{"formula": "FrYS4", "sg": "P4/nbm", "xc": "r²SCAN+rVV10", "unsigned quadrupole coupling constant (QCC) of S [MHz]": 43.2, "highest S NQR frequency [MHz]": 21.6}
{"formula": "BaV(BF₄)F₆", "sg": "Pnma, orthorhombic", "xc": "DFT (r2SCAN)", "unsigned quadrupole coupling constant (QCC) of V [MHz]": 2.20, "highest V NQR frequency [MHz]": 0.472, "electric field gradient Vzz at B [×10²¹ V/m²]": 0.033, "asymmetry parameter η of the B EFG tensor": 0.14, "unsigned quadrupole coupling constant (QCC) of B [MHz]": 0.033, "highest B NQR frequency [MHz]": 0.016}
{"formula": "Ti₂InB₂", "sg": "Cmmm, orthorhombic", "xc": "DFT (r2SCAN)", "unsigned quadrupole coupling constant (QCC) of In [MHz]": 39.3, "highest In NQR frequency [MHz]": 6.35, "electric field gradient Vzz at B [×10²¹ V/m²]": 0.65, "asymmetry parameter η of the B EFG tensor": 0.22, "unsigned quadrupole coupling constant (QCC) of B [MHz]": 0.636, "highest B NQR frequency [MHz]": 0.321}
{"formula": "ScNi₂Al₅", "sg": "Immm, orthorhombic", "xc": "DFT (r2SCAN)", "unsigned quadrupole coupling constant (QCC) of Ni [MHz]": 4.04, "highest Ni NQR frequency [MHz]": 2.05}
{"formula": "Sr2Pd3Sn", "sg": "R-3m", "xc": "DFT (r2SCAN)", "unsigned quadrupole coupling constant (QCC) of Pd [MHz]": 117, "highest Pd NQR frequency [MHz]": 34.8, "electric field gradient Vzz at Sn [×10²¹ V/m²]": 3.64, "asymmetry parameter η of the Sn EFG tensor": 0.00}
{"formula": "TiCrMn₂", "sg": "P4/mmm, tetragonal", "xc": "DFT (r2SCAN)", "unsigned quadrupole coupling constant (QCC) of Cr [MHz]": 5.99, "highest Cr NQR frequency [MHz]": 3.00, "electric field gradient Vzz at Mn [×10²¹ V/m²]": 0.26, "asymmetry parameter η of the Mn EFG tensor": 0.00, "unsigned quadrupole coupling constant (QCC) of Mn [MHz]": 2.09, "highest Mn NQR frequency [MHz]": 0.628}
{"formula": "Ba₃CeMnS₆", "sg": "R3̄c, rhombohedral", "xc": "r²SCAN+rVV10", "unsigned quadrupole coupling constant (QCC) of Mn [MHz]": 4.36, "highest Mn NQR frequency [MHz]": 1.31, "electric field gradient Vzz at S [×10²¹ V/m²]": 2.22, "asymmetry parameter η of the S EFG tensor": 0.13, "unsigned quadrupole coupling constant (QCC) of S [MHz]": 3.73, "highest S NQR frequency [MHz]": 1.87}
{"formula": "HfZrSb", "sg": "P4/nmm, tetragonal", "xc": "DFT (r2SCAN)", "unsigned quadrupole coupling constant (QCC) of Zr [MHz]": 33.6, "highest Zr NQR frequency [MHz]": 10.1, "electric field gradient Vzz at Sb [×10²¹ V/m²]": -1.98, "asymmetry parameter η of the Sb EFG tensor": 0.00, "unsigned quadrupole coupling constant (QCC) of Sb [MHz]": 25.9, "highest Sb NQR frequency [MHz]": 7.78}
{"formula": "Ce₂Cu₂O₂TeSe", "sg": "P4mm, tetragonal", "xc": "DFT (r2SCAN)", "unsigned quadrupole coupling constant (QCC) of O [MHz]": 0.372, "highest O NQR frequency [MHz]": 0.108, "electric field gradient Vzz at Te [×10²¹ V/m²]": 8.80, "asymmetry parameter η of the Te EFG tensor": 0.06, "electric field gradient Vzz at Se [×10²¹ V/m²]": -2.69, "asymmetry parameter η of the Se EFG tensor": 0.25}
{"formula": "La₂Cu₄GaAl₃", "sg": "P4̄m2, tetragonal", "xc": "DFT (r2SCAN)", "unsigned quadrupole coupling constant (QCC) of Ga [MHz]": 12.8, "highest Ga NQR frequency [MHz]": 6.40}
{"formula": "Mg3Pd2CuIn3", "sg": "P-62m", "xc": "DFT (r2SCAN)", "unsigned quadrupole coupling constant (QCC) of Pd [MHz]": 13.0, "highest Pd NQR frequency [MHz]": 3.91, "electric field gradient Vzz at Cu [×10²¹ V/m²]": 2.29, "asymmetry parameter η of the Cu EFG tensor": 0.00, "unsigned quadrupole coupling constant (QCC) of Cu [MHz]": 12.2, "highest Cu NQR frequency [MHz]": 6.09}
{"formula": "EuZrS3", "sg": "Pnma", "xc": "DFT (r2SCAN)", "unsigned quadrupole coupling constant (QCC) of Zr [MHz]": 11.0, "highest Zr NQR frequency [MHz]": 3.06}
{"formula": "Sr₄CaSi₃", "sg": "I4/mcm, tetragonal", "xc": "DFT (r2SCAN)", "unsigned quadrupole coupling constant (QCC) of Ca [MHz]": 4.84, "highest Ca NQR frequency [MHz]": 1.04}
{"formula": "SrNi₂Si₂", "sg": "Cmcm, orthorhombic", "xc": "DFT (r2SCAN)", "unsigned quadrupole coupling constant (QCC) of Ni [MHz]": 10.9, "highest Ni NQR frequency [MHz]": 5.46, "electric field gradient Vzz at Si [×10²¹ V/m²]": 4.48, "asymmetry parameter η of the Si EFG tensor": 0.46}
{"formula": "C₇H₁₇CoF₃N₅O₆S", "sg": "P2₁, monoclinic", "xc": "r²SCAN+rVV10", "unsigned quadrupole coupling constant (QCC) of S [MHz]": 4.58, "highest S NQR frequency [MHz]": 2.35}
{"formula": "Cs₂GeSe₂S", "sg": "C2/m, monoclinic", "xc": "r²SCAN+rVV10", "unsigned quadrupole coupling constant (QCC) of S [MHz]": 24.7, "highest S NQR frequency [MHz]": 12.9}